## 4H-SiC, S_C–Mg_Si center, 4H polytype, charge +1, spin 1/2, on the quasi-cubic site of C and the quasi-cubic site of Si, about C1 symmetry, nucleus: C with 3 Si at 1.85 to 1.87 Å and 1 Mg at 2.10 Å, with the most spin
r2SCAN on HSE06 geometries results
remark: in a test radical the isotropic part was over 25% off the all-electron value
isotropic ¹³C hyperfine coupling a: 61.6 MHz
axial ¹³C hyperfine coupling b (A∥ = a + 2b): 40.1 MHz

## C (No. 227), Au_C, charge +2, spin 1/2, about C3v symmetry, nucleus: C with 3 C at 1.50 Å and 1 Au at 1.89 Å, with the most spin
DFT-HSE06 results
isotropic ¹³C hyperfine coupling a: 67.3 MHz
axial ¹³C hyperfine coupling b (A∥ = a + 2b): 52.0 MHz
net spin on the atom (in its Voronoi cell): 0.412 electrons
net s spin on the atom (in its PAW sphere): 0.018 electrons
net p spin on the atom (in its PAW sphere): 0.279 electrons

## h-BN (P63/mmc), C on B's site next to C on N's site, at the measured lattice, charge -1, spin 1/2, about C2v symmetry, nucleus: C with 1 C at 1.40 Å and 2 N at 1.41 to 1.42 Å, part of the defect and with the most spin
DD-PBE0 on HSE06 geometries results
isotropic ¹³C hyperfine coupling a: 65.0 MHz
axial ¹³C hyperfine coupling b (A∥ = a + 2b): 52.9 MHz
net spin on the atom (in its Voronoi cell): 0.436 electrons

## ZrHfO4 (No. 7), Mg_Hf–C_O center, polar orthorhombic phase, Hf and Zr in alternate (001) planes, charge +1, spin 1/2, on the O site with 2 Hf and 1 Zr at a mean 2.11 Å, about C1 symmetry, nucleus: C with 2 O at 1.38 to 1.41 Å, 1 Mg at 2.23 Å and 1 Hf at 2.26 Å, part of the defect and with the most spin
PBEsol on HSE06 geometries results
remark: this charge is never the stable one
isotropic ¹³C hyperfine coupling a: 43.9 MHz
axial ¹³C hyperfine coupling b (A∥ = a + 2b): 51.3 MHz
net spin on the atom (in its Voronoi cell): 0.489 electrons